Calculated properties

compound & symmetry & system & theory & result \\
\hline
Ba3CaN2O & P4/mmm & - & SevenNet-0 (machine-learned potential) & cell volume per atom 25.3 Å^3/atom \\
Nb2TiSiC4 & P3m1 & +1.5% shear strain between [1-100] and [0001] & PBEsol & lowest optical-branch frequency at the BZ center (negative for an imaginary mode) 84.08 cm^-1 \\
rhombohedral BiFeO3 & R3c & under biaxial strain of -3% in the (0001) plane & PBEsol0 & calculated E_gap 4.24 eV \\
YAgS2 & P-3m1 & - & EV93 & conduction-band effective mass 0.65 m0 \\